{"formula": "BaAsP₂", "sg": "P-1", "xc": "hybrid DFT (HSE06)", "calculated band gap [eV]": 1.13}
{"formula": "Cs₂NiPo₂ (100)", "sg": "Immm", "case": "film 7.9 angstroms in thickness", "xc": "hybrid DFT (HSE06)", "calculated band gap [eV]": 0.61}
{"formula": "SrSbH", "sg": "P1", "xc": "hybrid DFT (HSE06)", "remark": "doubtful", "calculated band gap [eV]": 0.32}
{"formula": "Bi₂S₂Te", "sg": "R-3m", "case": "isolated sheet, 1 layer thick", "xc": "HSE06+D3", "calculated band gap [eV]": 1.91}